Calculated properties

PBEsol predicts that the (010) face of MoNiB2 (P2_1/m) (film thickness 7.6 Å) has a surface energy of 3.51 J/m².

r²SCAN gives YZr2Ni9 (R-3m) a density of states within about 0.4 eV of the Fermi level of 0.972 states/eV per atom, a shear modulus (Hill average) of 72.69 GPa, a Young's modulus (Hill average) of 191.9 GPa, an elastic constant C11 of 281.8 GPa, an elastic constant C12 of 136.8 GPa and an elastic constant C13 of 114.4 GPa.

PBEsol predicts that the neutral point defect V_Te in Pb2CdSe2Te (Immm) (supercell of 30 atoms) has a density of states within about 0.4 eV of the Fermi level of 0.149 states/eV per atom.

r²SCAN predicts that the point defect Ir_Ta in Ba3SrTa2O9 (P-3m1) (substituted fraction x = 1/4) (remark: doubtful) has a largest spin moment on one atom of 0.937 μB.